Formula, Case, Theory, Remark, N–H separation at charge state 0 [Å], Harmonic ν(N-H) at charge state 0 [cm-1], "Anharmonic nitrogen-hydrogen stretching wavenumber, charge 0 [cm-1]", Harmonic N-D stretching-mode wavenumber in the 0 charge state [cm-1], Anharmonic N-D stretch wavenumber at charge state 0 [cm-1]
"•N≡Si2Ga dangling bond with an added H, near the interface of Si3N4 on polar-face GaN", "amorphous Si3N4 on GaN(0001) (Ga face), interface no. 1, 1.4 Å from the interface into the Si3N4", r²SCAN, one site in one model; this method missed its lab check, 1.027, 3342, 3182, 2442, 2356
O vacancy with added NH near the interface of amorphous Al2O3 on ZnO(11-20), distance from interface 1 into the amorphous Al2O3: 0.5 Å, r²SCAN, one site in one model; this method missed its lab check, 1.017, 3432, 3273, 2508, 2422